## alpha-Na2UO4(100) surface, 11.4 Å thick
HISS+SOC results
calculated minimum direct band gap: 4.265 eV